First-principles data

| crystal | symmetry | system | functional | remark | result |
|---|---|---|---|---|---|
| MoNTi(100) surface | P4/nmm | 6.1 Å thick | PBEsol | - | vacuum work function 3.5 eV |
| As2InK2Li(010) surface | Cmce | 7.8 Å thick | PBEsol | - | electron affinity 1.4 eV |
| La2NiO6Ti(11-20) surface | R-3 | 8.3 Å thick | PBEsol | not the ground state | IP 4.7 eV |
| As3Ba4F4PRu4 | I4mm | - | r2SCAN | - | heat of formation -2.1 eV per atom |
| As5In8N3 | I-4m2 | neutral V_As (site 1 of 2), 32-atom supercell, referenced to the pure elements | r2SCAN-L | doubtful: it includes the strain energy of another functional's geometry | formation energy 1.2 eV |
| wurtzite-stannite Cu2GeS4Zn | Pmn21 | Pt_Cu, 1 of 8 replaced | r2SCAN+rVV10 | doubtful: it includes the strain energy of another functional's geometry | substitution energy E_sub 1.7 eV |
| Pd6SnTe2 | P31m | Se substituting for Te, 1 in 12 | r2SCAN | doubtful: it includes the strain energy of another functional's geometry | substitution energy E_sub 0.1 eV |
| Cu2Ga2Y | I4/mmm | - | r2SCAN | - | mean density of states in a window of roughly ±0.4 eV centred on EF 0.449 states/eV per atom |
| Lu2Au2Sn | P42/mnm | - | PBEsol | - | bulk elastic modulus 100 GPa |
| Hf5S8 | R-3m | N_S (3-fold site), 1 of 16 replaced | r2SCAN | - | mean density of states in a window of roughly ±0.4 eV centred on EF 0.278 states/eV per atom |
| CaF2-type CoSi2 | - | Ni_Si, 1 of 32 replaced | PBEsol | - | substitution energy E_sub 1.4 eV |
| Cu2Ga7Sr3(100) surface | C2/m | 13.7 Å thick | optB88-vdW | doubtful: it includes the strain energy of another functional's geometry | surface energy σ 0.9 J m⁻² |
| zinc-blende GaN | - | Ir_Ga, 1 of 16 replaced | r2SCAN | doubtful | maximum atom-resolved spin moment 0.904 μB |
| In3S5SeY3 | Cm | - | r2SCAN | - | heat of formation -1.6 eV per atom |
| Y2PTe | R3m | S substituting for P, 14.3% S | LDA | - | mean density of states in a window of roughly ±0.4 eV centred on EF 0.437 states/eV per atom |
| 6R-S2Ta | - | Pd_Ta (site 1 of 2), 1 of 8 replaced | rVV10 | - | substitution energy E_sub 2.8 eV |